Calculated properties

r2SCAN run on quartz-type boron arsenate finished: magnetic moment = 0.00 μB per atom